DFT results

compound	symmetry	case	method	remark	surface energy [J/m2]
NaLaOSe	R3m	(11-20) surface, 6.0 Å film	r2SCAN	doubtful: it includes the strain energy of another functional's geometry	0.7